Calculated properties

| crystal | symmetry | case | theory | remark | result |
|---|---|---|---|---|---|
| FeGaMn2 | No. 216 | - | PBEsol | doubtful | cell volume per atom 11.4 A^3/atom |
| C4HfNbTaW | No. 8 | - | r2SCAN | - | density 12.66 g cm⁻³; mean nearest-neighbour (NN) spacing 2.210 Å; lattice parameter along the a axis 10.50 Å; cell parameter along the b axis 3.165 Å; lattice constant c 5.486 Å; interaxial angle β in the conventional cell 100.1 ° |
| PbS2 | No. 58 | - | HSE06 | - | lattice parameter along the a axis 5.417 Å; cell parameter along the b axis 7.023 Å; lattice constant c 4.470 Å; density 5.300 g cm⁻³; mean nearest-neighbour (NN) spacing 2.373 Å; shortest interatomic distance 2.070 Å |
| C16Mg15N32Y | No. 166 | - | OFR2 | doubtful | largest atomic spin magnetic moment 0.063 μ_B |
| GaO5SrW | No. 15 | - | r2SCAN | - | lattice parameter along the a axis 6.872 Å; cell parameter along the b axis 9.154 Å; lattice constant c 7.447 Å |
| TiMo3Ge7Si | Pm | neutral Ti-on-Mo antisite (site 3 of 3), 24-atom cell, from the pure elements | PBEsol | - | formation enthalpy -0.23 eV |
| LaRhNiP2 | Cmme | Co substituting for Ni, 1 in 6 | HSE06 | - | average DOS within approximately ±0.4 eV of the Fermi level 0.279 states/eV per atom |
| AgPdS4V2 | No. 164 | (11-20) facet, 7.8 Å thick film | r2SCAN | doubtful | average DOS within approximately ±0.2 eV of the Fermi level 0.307 states/eV per atom; degree of spin polarisation around EF 41.40 %; largest atomic spin magnetic moment 1.820 μ_B |
| ordered Sn0.375Ge0.625Se0.25Te0.75 | No. 8 | point defect v_Sn⁰ (site 3 of 3), 48-atom supercell | HSE06 | - | computed widest band gap in the vicinity of the Fermi level 0.621 eV; computed electronic gap between occupied and empty levels 0.000 eV |
| AsCs2F6Rb | No. 225 | point defect In_As, 1/4 substitution | r2SCAN | - | lattice parameter along the a axis 9.440 Å; mean dopant–neighbour distance over the 6 closest atoms 2.077 Å; relative change in volume per atom 0.273 % |
| ordered Mg0.5Zn0.5SnO2 | No. 6 | point defect Mg_Sn⁰ (site 1 of 2), 32-atom supercell | RS-DDH | - | computed widest band gap in the vicinity of the Fermi level 2.785 eV; computed electronic gap between occupied and empty levels 2.785 eV |
| La6AlBi | P4/mmm | Sn substituting for Al, 1 in 4 | optB86b-vdW | - | average DOS within approximately ±0.4 eV of the Fermi level 1.264 states/eV per atom |